inverse spinel MgGa2O4 (Imma) by AM05 → calculated VBM–CBM gap 2.78 eV
germanium(IV) sulfide (Pnnm), on the lattice of PbS2 by r²SCANh → calculated VBM–CBM gap 1.19 eV; vs measured: unstrained GeS2 (amorphous): optical gap = 3.2 eV (298 K, approximate)
aluminium niobate (P2/c) by HSE → calculated VBM–CBM gap 4.75 eV
Pd3Si2 (R-3m), +2.4% biaxial strain in the (0001) plane, other dimensions held by TM → calculated VBM–CBM gap 0.00 eV
BeCd4SSe4 (R3m) by HSE → calculated VBM–CBM gap 1.77 eV
Cs2BeO2 (I4/mmm) by SCAN → calculated VBM–CBM gap 3.31 eV
ordered ZnSe0.75Te0.25 (R3m) by B1WC → calculated VBM–CBM gap 1.40 eV
ZrSn2O6 (P-31m), on the lattice of ZrGe2O6 by HSE → calculated VBM–CBM gap 6.69 eV
MgZn2SSe2 (I-4m2) by GGA-PBEsol → calculated VBM–CBM gap 1.83 eV
SrSF6 (C2) by HSE → calculated VBM–CBM gap 6.27 eV
Cs2SnCl3Br (I4mm) by DSH+SOC → calculated VBM–CBM gap 2.63 eV
CdMg3O4 (P-4m2) by HSE → calculated VBM–CBM gap 3.24 eV
As2Te2Se (P21/m) by HSE → calculated VBM–CBM gap 0.00 eV; vs measured: As2Te2Se (amorphous): optical gap = 0.83 eV (298 K, photon energy where absorption coefficient is about 8 cm-1, optical transmission)
Cd2MnSe3 (P63mc) by SOGGA (remark: not the ground state; doubtful: the gap is so narrow that the bands may be crossed or inverted) → calculated VBM–CBM gap 0.05 eV
Ru2RhNiAl4 (Pmm2), -2% uniaxial strain along [100] by HSE → calculated VBM–CBM gap 0.00 eV
cristobalite-type aluminum orthophosphate (I-4), -2% biaxial strain in the (001) plane by B1WC → calculated VBM–CBM gap 7.60 eV; vs measured: unstrained AlPO4 (phase not stated): optical gap = 8.1 eV
KRbTeSe (P3m1) by WC → calculated VBM–CBM gap 0.18 eV
Pb5SnTe6 (C2/m) by HSE → calculated VBM–CBM gap 0.90 eV
Zn2SnSe4 (I-4), at 1.5 GPa by HSE → calculated VBM–CBM gap 1.80 eV
copper(II) metavanadate (P-1), +0.5% uniaxial strain along [001] by HSEsol → calculated VBM–CBM gap 3.37 eV
K3TaS4 (I-43m) by HSE → calculated VBM–CBM gap 3.51 eV
PdNiCl6 (R-3) by GGA-PBEsol (remark: not the ground state; doubtful: the gap is so narrow that the bands may be crossed or inverted) → calculated VBM–CBM gap 0.11 eV
α-silver gallate by BLYP → calculated VBM–CBM gap 0.81 eV; vs measured: band gap = 2.38 eV (α, delafossite)
SrMg2Bi2 (I4/mmm), +1% biaxial strain in the (001) plane by HSE → calculated VBM–CBM gap 0.28 eV
BiIn2SbTe6 (Cm) by r²SCAN+D3(BJ) → calculated VBM–CBM gap 0.00 eV
scandium sesquiselenide (Fddd) by HSE → calculated VBM–CBM gap 1.29 eV; vs measured: band gap = 2.13 eV
TiSn3Se8 (P2/m), +3.6% uniaxial strain along [100], other dimensions held by rVV10 → calculated VBM–CBM gap 0.00 eV
Sb3InSe2S2Te2 (Cm), on the lattice of Sb3GaSe2S2Te2 by HSE06+D3(BJ) → calculated VBM–CBM gap 0.90 eV
Ge4RuP4 (P1), +3% biaxial strain in the (001) plane by DFT-LDA → calculated VBM–CBM gap 0.73 eV
ZrTeH2 (R-3m) by HSE → calculated VBM–CBM gap 0.42 eV
PdPt2TeS5 (Cm) by HSE06+D3(BJ) → calculated VBM–CBM gap 0.28 eV
beryllium telluride (F-43m), -0.75% uniaxial strain along [110] by HSE → calculated VBM–CBM gap 2.60 eV; vs measured: unstrained BeTe (F-43m): band gap = 2.8 eV (indirect)